Simulation summary

ZnGa$_3$As$_4$ (P-43m, No. 215) was studied in DFT-r2SCAN, where its E$_{form}$ equals -0.34 eV atom⁻¹.
Na$_2$Tl$_2$SiSe$_4$ (P2$_1$2$_1$2, No. 18) was studied in r²SCAN+rVV10, where its E$_{form}$ equals -0.78 eV atom⁻¹.
BaIr$_2$P$_2$ (P3$_1$21, No. 152) was studied in DFT-r2SCAN, where its E$_{form}$ equals -0.98 eV atom⁻¹.
Rb$_2$K$_2$MgP$_2$ (R-3m, No. 166) was studied in r²SCAN+rVV10, where its E$_{form}$ equals -0.45 eV atom⁻¹.
PbBiTeI$_3$ (P3m1, No. 156) was studied in vdW-DF3-opt2, where its E$_{form}$ equals -0.48 eV atom⁻¹.
titanium trihydride (TiH$_3$) (Fm-3m, No. 225) was studied in DFT-r2SCAN, where its E$_{form}$ equals -0.18 eV atom⁻¹.
Within r²SCAN+rVV10, Ba$_2$PdP$_3$ (P2$_1$/c, No. 14) is found to have an E$_{form}$ of -1.09 eV atom⁻¹.
Within r²SCAN+rVV10, cubic double perovskite Ba$_2$ScTaO$_6$ is found to have an E$_{form}$ of -3.58 eV atom⁻¹.
Within DFT-r2SCAN, PrPdSb (P-6m2, No. 187) is found to have an E$_{form}$ of -1.17 eV atom⁻¹.
Within vdW-DF3-opt2, Bi$_2$As (P-3m1, No. 164) is found to have an E$_{form}$ of 0.10 eV atom⁻¹.
Li2BaSnS4 (I-42m) was studied in DFT-r2SCAN, where its E$_{form}$ equals -1.46 eV atom⁻¹.
Within r²SCAN+rVV10, K$_4$Cu$_{11}$Se$_{13}$ (I-42m, No. 121) is found to have an E$_{form}$ of -0.42 eV atom⁻¹.
Re$_3$BeAlSi$_4$ (Imm2, No. 44) was studied in DFT-HSE06, where its E$_{form}$ equals -0.53 eV atom⁻¹.
Within DFT-r2SCAN, Tl$_2$SrS$_2$ (R-3m, No. 166) is found to have an E$_{form}$ of -1.25 eV atom⁻¹.
KCdSb (P213) was studied in DFT-r2SCAN, where its E$_{form}$ equals -0.45 eV atom⁻¹.
RaTeI (Pma2, No. 28) was studied in r²SCAN+rVV10, where its E$_{form}$ equals -1.72 eV atom⁻¹.
Tl$_2$MgO$_2$ (R-3m, No. 166) was studied in rev-vdW-DF2, where its E$_{form}$ equals -1.44 eV atom⁻¹.
rhombohedral potassium hexafluoroarsenate(V) was studied in DFT-r2SCAN, where its E$_{form}$ equals -2.60 eV atom⁻¹.
Within DFT-r2SCAN, Zr$_6$ReBi$_2$ (P-62m, No. 189) is found to have an E$_{form}$ of -0.36 eV atom⁻¹.
CrP2 (Pnnm) (no spin) was studied in DFT-r2SCAN, where its E$_{form}$ equals -0.13 eV atom⁻¹.
Within DFT-PBE, Na3Ag3Sb2 (R-3m) is found to have an E$_{form}$ of -0.28 eV atom⁻¹.
Within r²SCAN+rVV10, AgInI$_2$ (I4/mcm, No. 140) is found to have an E$_{form}$ of -0.39 eV atom⁻¹.
MgBe$_4$S$_5$ (P2$_1$, No. 4) was studied in DFT-r2SCAN, where its E$_{form}$ equals -1.27 eV atom⁻¹.
RbNaCuI$_3$ (Cmcm, No. 63) was studied in r²SCAN+rVV10, where its E$_{form}$ equals -1.12 eV atom⁻¹.